Simulation summary

HfSiC2 in P3m1 by PBE (remark: without LO-TO splitting) → highest optical phonon frequency at Γ 803 cm-1
NaLaHf2O6 in I-42m by SevenNet-l3i5+D3(BJ) (machine-learned potential) (remark: without LO-TO splitting) → highest optical phonon frequency at Γ 818 cm-1